SrSnTe3 (Pnma, no. 62)
functional: r²SCAN+rVV10
resistivity × MFP, worst axis: 144 ×10⁻¹⁶ Ω m²

Ta5Ga2Sb (Fmmm, no. 69)
functional: DFT-r2SCAN
plasma frequency ω_p: 2.95 eV
rms band velocity at the Fermi level: 3.34 ×10⁵ m/s
λ × ρ_0: 20.1 ×10⁻¹⁶ Ω m²
lowest free-carrier plasma energy: 2.48 eV
largest intraband plasma frequency: 3.55 eV
resistivity–mean free path product along the best axis: 14.7 ×10⁻¹⁶ Ω m²